formula & system & method & result \\
\hline
[Ti(C$_{4}$H$_{3}$O$_{5}$)(OH)(H$_{2}$O)$_{2}$] dissolved in water & distorted octahedral, singlet, ligand bound by 1 alcohol O and 2 carboxyl O; ligand, in any protonation state: L-malate & ωB97M-V/SMD//B3LYP-D4 with no outer waters & Wiberg bond order from Ti to the ligand's alcohol O 1.01; lowest Wiberg bond index (WBI) among the Ti–carboxyl O bonds 0.43; largest Wiberg index of the Ti–O bonds to carboxyl donor atoms 0.63; Ti-OH bond order (Wiberg) 1.10; smallest WBI between Ti and a coordinated water molecule 0.30; maximum Ti–OH₂ Wiberg bond index 0.34 \\
aqueous-phase [Ti(C$_{6}$H$_{7}$O$_{7}$)(OH)(H$_{2}$O)$_{3}$]2+ & distorted octahedral, singlet, ligand bound by 1 alcohol O and 1 carboxyl O, protonated at carboxyl O ×3; ligand, in any protonation state: citrate & ωB97M-V/SMD//B3LYP-D4 with no outer waters & Wiberg bond order from Ti to the ligand's alcohol O 1.09; WBI of the Ti–O bond to the ligand's carboxyl group 0.31; Ti-OH bond order (Wiberg) 1.21; smallest WBI between Ti and a coordinated water molecule 0.35; maximum Ti–OH₂ Wiberg bond index 0.45 \\